TiSSe (R3m), freestanding sheet, 1L | PET-MAD-S 1.6 (machine-learned potential) (remark: doubtful: it includes the strain energy of another functional's geometry) | enthalpy of formation: -1.25 eV/atom
Al₃Ag(111) surface (Pm-3m), 9.4 Å slab | WC (remark: doubtful) | density of states within about 0.2 eV of the Fermi energy: 0.353 states/eV per atom
In4Te2SeS (Pm), sheet, 2 layers | DFT-LDA | ionisation energy: 5.53 eV
lautite (CuAsS), (100) surface plane, 11.3 Å slab | r²SCAN | γ_surf: 0.46 J/m^2
CSi₇(11-20) surface (P3m1), 7.3 Å slab | GGA-PBEsol | γ_surf: 0.88 J/m^2
B1 cadmium sulfide(001) surface, 16.2 Å slab | HSE | electron affinity (EA): 4.40 eV [experiment: CdS (P63mc): electron affinity 4.5 eV (n-type)]
wurtzite aluminum phosphide | GGA-PBE | lattice parameter a: 3.888 angstrom | c lattice constant: 6.380 angstrom | calculated density: 2.305 g/cc | mean nearest-neighbour distance: 2.382 angstrom | minimum nearest-neighbour distance: 2.382 angstrom [experiment: AlP (zincblende, F-43m): density 2.38 g/cm³]
pyrite-type silicon diphosphide, B atom occupying a P lattice site, 1 of 16 replaced | GGA-PBEsol | density of states within about 0.4 eV of the Fermi energy: 0.213 states/eV per atom